| Formula | Space group | Method | Result |
|---|---|---|---|
| La2Ga3Si | P-6m2 | r²SCAN | volume 23.2 Å³ per atom |
| CuGa2Sc3 | P4/mmm, tetragonal | r²SCAN | mean interband ε2 from 800 to 2500 nm 25 |
| F2NiS2 | P-1, triclinic | r2SCAN+rVV10 | elastic constant (C11) 180 GPa; elastic constant (C12) 22.1 GPa; elastic constant (C13) 14.7 GPa; elastic constant (C22) 49.2 GPa; elastic constant (C23) 25.5 GPa; elastic constant (C33) 104 GPa |
| Al3Au4Cu | I4/mmm, tetragonal | r²SCAN | plasma frequency 7.12 eV; rms Fermi velocity 12.0 ×10⁵ m/s; resistivity times mean free path 12.3 ×10⁻¹⁶ Ω m²; lowest plasma frequency 5.75 eV; highest plasma frequency 7.72 eV; resistivity times mean free path along best axis 10.9 ×10⁻¹⁶ Ω m² |
| K3MgO9Pu2 | P-3m1, trigonal | HSE | theoretical least direct gap 2.42 eV |
| Sr2Te6Y3 | C2/m, monoclinic | r2SCAN+rVV10 | permittivity at 633 nm (ε1) 6.9; permittivity at 633 nm (ε2) 0.42 |
| Sc5Ga2Sb2 | Cmce | r²SCAN | sizes of spin moments (with spin-orbit coupling, Sc) 0.12 μB; net spin moment (with spin-orbit coupling) 0.92 μB per formula unit |
| As2Mg2O8Sr | P-1, triclinic | r²SCAN | field gradient Vzz (Sr) 7.32 ×10²¹ V/m²; field gradient's asymmetry (Sr) 0.75; quadrupole coupling size (Sr) 54.0 MHz; highest NQR line (Sr) 8.57 MHz |